Simulation summary

DFT (PBE) predicts that NaO (space group Cmce) has a density ρ of 2.40 g/cm³, a ΔE vs. competing phases of 8 meV per atom and a cohesive energy Ec of 3.15 eV per atom. Measurements on NaO (hexagonal, P-62m) find a density of 2.6 g/cm³. DFT (PBE) predicts that Y2Au2In (space group #127) has a density ρ of 9.57 g/cm³, a ΔE vs. competing phases of -13 meV per atom, a cohesive energy Ec of 4.19 eV per atom and a density of states at the Fermi level of 0.69 per eV per atom.